Simulation summary

BaNi2TiO6 (C2/m) / r2SCAN+U / E$_{f}$: -2.11 eV atom⁻¹
monoclinic Hf1 O6 Sn1 Zr1 (P2₁/c) / r2SCAN+rVV10 / E$_{f}$: -3.15 eV atom⁻¹
Ge5Si3O16 (C2) / DFT (r2SCAN) / E$_{f}$: -2.21 eV atom⁻¹
Ca$_{5}$VP$_{4}$ (P1, #1) / DFT (r2SCAN) / E$_{f}$: -1.12 eV atom⁻¹